Simulation summary

## MoSe3 (P21/c)
LDA results
N(E) within ~0.4 eV of EF: 0.442 states/eV per atom

## Ba3SiSe5 (I4/mcm)
DD-RSH-CAM+SOC results
computed VBM–CBM gap: 2.9 eV
measured: Ba3SiSe5 (orthorhombic, Pnma): band gap 2.58 eV

## TlMgGaI2Br4 (C2)
PET-OMAD-S+D3(BJ) (machine-learned potential) results
B0: 23 GPa

## Li2TlAsSe4 (I-42m)
optB86b-vdW results
remark: doubtful: it includes the strain energy of another functional's geometry
formation energy from the elements: -0.6 eV/atom

## RbMgAgTe2 (I-4m2), uniaxial [001] strain of -0.5%
r²SCAN results
mean transverse normal strain: 0.101 %

## cinnabar CdTe (P3121)
HSE06 results
computed smallest valence-to-conduction band gap at the same k-point: 1.046 eV
measured: CdTe (F-43m): band gap 1.47 eV (300 K)

## NaLuRuH6 (F-43m)
PBEsol results
volume per atom: 9 Å3/atom

## InAl3As2Sb2 (Pm)
PBEsol results
CBM effective mass: 0.11 m₀

## CaPdAuZn (R3m), at the lattice parameters of CaPdCuZn
SOGGA results
N(E) within ~0.2 eV of EF: 0.357 states/eV per atom
average electron speed at the Fermi level: 7.719 10⁵ m/s

## WMoC2 (P-6)
HSE06 results
N(E) within ~0.4 eV of EF: 0.163 states/eV per atom

## K2ZnPbO4 (P2/m)
r²SCAN results
CBM effective mass: 0.37 m₀

## BaZrSb2O8 (P-3m1)
PBEsol results
remark: without LO-TO splitting
maximum zone-center phonon frequency (no LO-TO splitting): 897 cm⁻¹

## NaLiSeO4 (I-4)
r²SCAN results
volume per atom: 15 Å3/atom

## Ag2WS4 (I-42m), on the lattice of Ag2WSe4
DD-r2SCANH results
computed smallest valence-to-conduction band gap at the same k-point: 3.044 eV

## Be2Zn3S4Se (I-4m2), [100]–[001] shear strain: +3.6%
HSE06 results
computed VBM–CBM gap: 3.8 eV

## pyrite-type MgO2, (001) in-plane biaxial strain of -1.5%
GAM results
lowest Γ-point phonon frequency excluding acoustic modes (imaginary reported as negative): 223.8 cm⁻¹

## NiInSn (Ima2), at the lattice parameters of AgInSn
r²SCAN results
average nearest-neighbour interatomic distance: 2.798 angstrom
Ni-site bond length averaged over the 10 nearest neighbours: 2.917 angstrom

## NaAlSnS4 (I-4)
r²SCAN results
computed VBM–CBM gap: 3.2 eV

## TiSe3 (P21/m), [010]–[100] shear strain: +3.6%
HSE06+D3(BJ) results
computed VBM–CBM gap: 0.4 eV

## InAl3P3Sb (P3m1)
PBEsol results
volume per atom: 24 Å3/atom

## LaPO3 (R3m)
AM05 results
remark: doubtful
CBM effective mass: 2.41 m₀

## Hf3PtAl3Si2 (P-62m)
rVV10 results
volume per atom: 17 Å3/atom

## SrCaMgAsP (Cmc21)
LDA results
formation energy from the elements: -1.1 eV/atom

## Ir2In2B (Immm)
MACE-MPA-0 (machine-learned potential) results
lowest Γ-point phonon frequency excluding acoustic modes (imaginary reported as negative): 80.19 cm⁻¹